Calculated properties

At the DD-PBE0 on HSE06 geometries level, Ag replacing Al (Ag(Al)) in AlN (charge 0, spin 1, about C1 symmetry, nucleus: Al with 4 N at 1.87 to 1.89 Å, 1.87 Å from the atom with the most spin, the higher in axial coupling's size of 2 such) (remark: the isotropic part lacks core polarization) shows an isotropic ²⁷Al HFCC of -10.3 MHz and a ²⁷Al dipolar hyperfine coupling b (A∥ = a_iso + 2b) of 0.50 MHz.
At the HSE06 level, a vacancy–La defect pair (V(O)–La(Al)) in α-Al₂O₃ (charge -1, spin 1/2, about C1 symmetry, nucleus: Al with 5 O at 1.82 to 2.06 Å, 2.76 Å from the atom with the most spin) (remark: the isotropic part lacks core polarization) shows an isotropic ²⁷Al HFCC of 643 MHz and a ²⁷Al dipolar hyperfine coupling b (A∥ = a_iso + 2b) of 28.1 MHz.